First-principles data

formula, symmetry, case, method, remark, result
clean Au(111) surface with adsorbed methanol, -, "adsorbed as the whole molecule, 0.86 per square nanometre", r2SCAN+rVV10, the real surface's reconstruction is left out, shortest bond from adsorbate O to surface Au 2.57 Å; largest change in C-O bond length on adsorption 0.011 Å; largest change in O-H bond length on adsorption 0.005 Å; largest change in C-H bond length on adsorption -0.003 Å
cubic Al8SbAs7, F-43m, "interstitial zinc atom (Zn_i), atomically ordered alloy", DFT (r2SCAN), this charge state isn't settled, "distance from the Zn atom to its nearest neighbour, As (charge +2) 2.50 Å; distance from the Zn atom to its nearest neighbour, As (charge +1) 2.54 Å; distance from the Zn atom to its nearest neighbour, Al (charge 0) 2.56 Å"
4H-SiC, -, "defect pair of a gallium-for-silicon substitution and a magnesium-for-silicon substitution (Ga_Si–Mg_Si), 4H polytype, charge 0, spin 3/2, on the hexagonal site of Si and the quasi-cubic site of Si, about Cs symmetry, nucleus: C with 3 Si at 1.85 to 1.87 Å and 1 Mg at 2.12 Å, 3.52 Å from the atom with the most spin, mean of 2 alike", hybrid DFT (HSE06), -, isotropic ¹³C hyperfine coupling a 12.6 MHz; axial ¹³C hyperfine coupling b (A∥ = a + 2b) 14.7 MHz; net spin on the atom (in its Voronoi cell) 0.469 electrons; net s spin on the atom (in its PAW sphere) 0.014 electrons; net p spin on the atom (in its PAW sphere) 0.256 electrons
"aqueous oxidation of the Si-H bond of Si-H at a corner of a ten-atom cage cut from silicon and capped with H, as on a (111) face (a cluster model of silicon) by H2O2 with HCl", -, "3 extra explicit H2O, preassociated etchant at 1 mol/L, concerted oxidation", LC-ωPBE-D3(BJ)/SMD//B3LYP-D4, this method missed its lab check, "Gibbs energy of the reactant complex relative to the separated reactants (25 °C) 28.9 kJ/mol; Gibbs energy of the transition state relative to the separated reactants (Si-O forms, H-O forms, Si-H breaks, O-O breaks and 2 H transfers, 25 °C) 159.6 kJ/mol; Gibbs energy of the product complex relative to the separated reactants (25 °C) -396.0 kJ/mol"
anatase (TiO2), -, "arsenic-for-oxygen substitution (As_O), atoms exchanged with reservoirs of the pure elements", r2SCAN with HSE06 band edges, an unsure finite-size correction; not checked against measurements, formation energy with Fermi level in mid gap -0.06 eV
amorphous In-Zn oxide (In:Zn = 5:1), -, "In atom (with a share of the trapped electrons; neighbours O at 2.09, 2.11, 2.16 and 2.19 Å; nearest metal Zn at 2.98 Å; 2.12 Å from the defect) at an O vacancy (charge 0; the missing O was bonded to 3 In and 1 Zn; nearest metals In at 2.1 Å, Zn at 2.1 Å, In at 2.1 Å, In at 2.4 Å and In at 3.8 Å)", HSE06 ΔSCF on r2SCAN geometries, not checked against measurements; a learned potential made the glass; it may ionize in a larger cell, core-level In 3d binding-energy shift (relative to its element's mean in the defect-free film) -0.43 eV
C14 Os2Y, -, -, RPBE + Boltzmann transport, the same calculation in r2SCAN missed its lab check; the phonons aren't converged; the lattice has imaginary phonons at 295 K in one or more functionals; the mean free path is too short for Boltzmann transport to be reliable, phonon-limited resistivity at 673 K (along a) 224 μΩ cm; phonon-limited resistivity at 673 K (along c) 125 μΩ cm; phonon-limited resistivity at 673 K (averaged over directions) 177 μΩ cm
β-Si3N4(0001) with 6.0 NH2 and 6.0 NH per nm², -, "reaction N-Al(NH2)(OiPr)* + NH3 → N-Al(NH2)2* + iPrOH (co-reactant's ligand exchange; following N-H* + AlMe2(OiPr) → N-AlMe(OiPr)* + CH4 and then N-AlMe(OiPr)* + NH3 → N-Al(NH2)(OiPr)* + CH4; the grafted Al is bonded to one N and two NH2 of the surface), 1.50 nm² cell", r2SCAN+rVV10, not checked against measurements, "reaction energy (from the separated reactants to the separated products) 1.05 eV; reaction energy (from the separated reactants to the separated products, at the best site found) 0.82 eV; reaction energy (from the separated reactants to the adsorbed products, before desorption) 0.24 eV; desorption energy of the gaseous product 0.81 eV"